Simulation summary

We ran rev-vdW-DF2 on the MoSi2(112) surface reaction Si2Cl6* → SiCl2SiCl3* + Cl* (tetragonal structure, Si-terminated slab, 16.9 at./nm² of preadsorbed Si) (in-plane cell area 1.24 nm²) (remark: this method missed its lab check on clean surfaces' barriers; the surface itself rearranges; the layer rearranges into a lower form than its reference; the layer has a lower arrangement that the search missed; counts from the reactant's rearranged layer; DFT didn't follow the whole path) and found that its forward activation barrier from the adsorbed reactant is 0.22 eV. When the band of the rock of CH3 bonded to Si (mixed with the antisymmetric Si-C stretch of CH3 bonded to Si; the 2nd highest in wavenumber of 3 such; 2 modes per cell) at the reacting site after the step O-H* + SiMe3(NMe2) → O-SiMe3* + HNMe2 on α-quartz SiO2(10-10) with 7.6 vicinal silanols per nm² (1.3 nm² cell) is calculated with DFT-PBEsol (remark: not checked against measurements; the product may have lower forms; rough, from few k-points), the integrated IR absorption intensity per cell, summed over both in-plane polarisations is 87 km/mol. When W on Al's site in wurtzite AlN (P63mc) (charge -1, spin 2, about Cs symmetry, nucleus: W with 4 N at 2.03 to 2.17 Å, part of the defect and with the most spin) is calculated with PBEsol on HSE06 geometries (remark: transition-metal guests' couplings missed their lab check; sensitive to the k-mesh; much of the isotropic part may be the PAW potential's error; the PAW potential made test molecules' isotropic parts too large; the orbital term is left out, and may be large; the isotropic part lacks core polarization), the ¹⁸³W Fermi contact coupling a_iso is 12.4 MHz. When an O atom (bonded to 2 In and 1 Zn at 1.85 to 2.16 Å) in amorphous indium gallium zinc oxide with an atomic ratio of In:Ga:Zn = 2:3:1 (quenched sample no. 6, free of defects) is calculated with r²SCAN with semicore states (remark: such values missed their lab check; a learned potential made the glass), the ¹⁷O QCC (C_Q) is 5.16 MHz.